crystal  symmetry  functional  bulk modulus [GPa]  observed
Al2 Cd1 S4  #7  r2SCAN  39  Al2 Cd1 S4 (tetragonal, I-4): bulk modulus 44.6 GPa